| Formula | Space group | System | Theory | Remark | Result |
|---|---|---|---|---|---|
| NiAuSn8 | C222 | -3% biaxial strain in the (001) plane, other dimensions held | PET-OMat-S (machine-learned potential) | - | E(ε) − E(0) 17.99 meV per atom; mean in-plane stress σ∥ (positive = tensile) -4.208 GPa |
| monoclinic intermetallic Mg2Ir2Ga3 | No. 12 | under biaxial strain of +1.2% in the (001) plane | PET-OMat-S (machine-learned potential) | - | E(ε) − E(0) 1.701 meV per atom; mean in-plane stress σ∥ (positive = tensile) 1.310 GPa |
| rhombohedral As4Te3 | No. 166 | under biaxial strain of -1.6% in the (0001) plane | r2SCAN | - | E(ε) − E(0) 3.457 meV per atom; mean in-plane stress σ∥ (positive = tensile) -1.235 GPa |
| trigonal SnPt4S3Se7 | No. 156 | under biaxial strain of -1.5% in the (0001) plane | r2SCAN+D3(BJ) | - | E(ε) − E(0) 5.437 meV per atom; mean in-plane stress σ∥ (positive = tensile) -2.741 GPa |
| tetragonal intermetallic Fe2Ru9Cu | No. 123 | under biaxial strain of +0.75% in the (001) plane | MACE-MPA-0 (machine-learned potential) | - | E(ε) − E(0) 1.662 meV per atom; mean in-plane stress σ∥ (positive = tensile) 2.622 GPa |
| tetragonal MnGaGe (manganese gallium germanide) | No. 129 | +3.6% equibiaxial strain in (001), other strain components zero | CHGNet 0.3.0 (machine-learned potential) | doubtful: it relaxed to a cell whose proportions differ from the given one's by over 8% | E(ε) − E(0) 17.36 meV per atom; mean in-plane stress σ∥ (positive = tensile) 4.533 GPa |
| orthorhombic LaAuO2 (lanthanum gold oxide) | No. 58 | +1.5% equibiaxial strain in (010), other strain components zero | optB88-vdW | - | E(ε) − E(0) 4.857 meV per atom; mean in-plane stress σ∥ (positive = tensile) 2.829 GPa |
| AgCu | P4/mmm | -1% uniaxial strain along [100] | EAM (force field) | - | E(ε) − E(0) 0.950 meV per atom; uniaxial normal stress (compression negative) -2.122 GPa |
| Co4NiAl3 | P4mm | +3.38% shear strain between [001] and [100] | PET-OMat-S (machine-learned potential) | - | E(ε) − E(0) 5.017 meV per atom; shear stress τ 3.966 GPa |
| cubic Pb2CrWO6 (lead chromium tungsten oxide) | No. 225 | +0.8% axial strain in the [110] direction | CHGNet 0.3.0 (machine-learned potential) | - | E(ε) − E(0) -3.316 meV per atom; uniaxial normal stress (compression negative) -0.977 GPa |
| monoclinic ZrMo2Se4Te2 | No. 8 | under biaxial strain of -1.5% in the (010) plane | r2SCAN+rVV10 | - | E(ε) − E(0) -0.444 meV per atom; mean in-plane stress σ∥ (positive = tensile) -0.741 GPa |
| tetragonal Cu3CS4 | No. 121 | +0.5% axial strain in the [001] direction | r2SCAN+D3(BJ)-ATM | - | E(ε) − E(0) 0.102 meV per atom; uniaxial normal stress (compression negative) 0.380 GPa |